formula  space group  system  functional  remark  result
Tc2 Ti1 V2  I4/mmm  (103) surface plane  DFT-r2SCAN  -  workfunction 4.3 eV
O5 P1 Sb1  C2/c  -  DFT-r2SCAN  -  high-frequency dielectric constant ε_∞ (r2SCAN) 3.05
Mg31Zn8RuO40  Cmmm  -  DFT-r2SCAN  -  modulus of rigidity (G) 119 GPa; E-modulus 290 GPa
C2 Re3  P6_3/mmc  -  DFT-r2SCAN  -  magnetization M 0.0 Bohr magnetons per atom
Sc30 Si19  P-31m  -  DFT-r2SCAN  -  magnetization M 0.0 Bohr magnetons per atom
Ba1 Cs2 Si2 Sr1 Te6  C2  -  DFT-r2SCAN  -  magnetization M 0.0 Bohr magnetons per atom
IrS  P42/mmc  (101) surface  r²SCAN+rVV10  -  workfunction 5.2 eV
Al1 Bi1 S3  Cm  -  r²SCAN+rVV10  -  theoretical smallest direct bandgap minus fundamental bandgap of an isolated layer 0.18 eV; single-layer E_vac − E_VBM (E_vac − E_F for a metal) 6.18 eV; ΔE_vac across an isolated layer 0.63 eV; theoretical ΔE_g (free-standing 1L − bulk) 0.20 eV; total magnetic moment per area of an isolated single layer 0 μB per nm²
B9C2N9  P1  -  DFT-HSE06  -  theoretical band-gap energy 2.5 eV
NiPdGe  P63/mmc  (0001) surface, no spin  DFT-PBEsol  -  surface energy γ 1.4 J/m^2
GeSi5C6  P31m  (0001) surface  r²SCAN+rVV10  may be polar  surface energy γ 3.9 J/m^2
Ga2 Hf6 N5 Y4  C2/m  (001) surface plane  DFT-PBEsol  -  surface energy γ 1.3 J/m^2